{"compound": "hydroxylated monoclinic HfO2(001), with 7.6 bridging OH per nm²", "system": "F atom (bonded to N; one of 3 alike) of intact adsorbed NF3, coverage 0.95 per nm²", "method": "PBEsol ΔSCF on r²SCAN+rVV10 geometries", "remark": "its lab check passed, but had no case like this; at best metastable, as a reacted form is lower; less sure, as electrons probably drifted into a level that the hole pulls down", "binding energy E_b of the fluorine 1s level with respect to the vacuum level of the surface without adsorbates (calibrated to one measured line) [eV]": 693.51}